| crystal | symmetry | functional | result |
|---|---|---|---|
| Ba$_2$GaSe$_5$Te | #36 | r2SCAN+rVV10 | Ba 5d contribution to N(E$_F$) in states per eV per Ba atom 0.020; Ga 4s contribution to N(E$_F$) in states per eV per Ga atom 0.010; Ga 4p contribution to N(E$_F$) in states per eV per Ga atom 0.011; Te 5s contribution to N(E$_F$) in states per eV per Te atom 0.004; Te 5p contribution to N(E$_F$) in states per eV per Te atom 0.25; Se 4p contribution to N(E$_F$) in states per eV per Se atom 0.040 |
| MgSn5 | C2/m | r²SCAN | Sn 5s contribution to N(E$_F$) in states per eV per Sn atom 0.086; Sn 5p contribution to N(E$_F$) in states per eV per Sn atom 0.47 |
| Ba2Rh3PtSn4 | P-4m2 | r²SCAN | Ba 5d contribution to N(E$_F$) in states per eV per Ba atom 0.56; Rh 4d contribution to N(E$_F$) in states per eV per Rh atom 0.78; Pt 5d contribution to N(E$_F$) in states per eV per Pt atom 0.47; Sn 5s contribution to N(E$_F$) in states per eV per Sn atom 0.065; Sn 5p contribution to N(E$_F$) in states per eV per Sn atom 0.58 |
| Nb$_2$NiS$_6$ | #12 | r2SCAN+rVV10 | Ni 3d contribution to N(E$_F$) in states per eV per Ni atom 0.14; Nb 4d contribution to N(E$_F$) in states per eV per Nb atom 0.37; S 3p contribution to N(E$_F$) in states per eV per S atom 0.084 |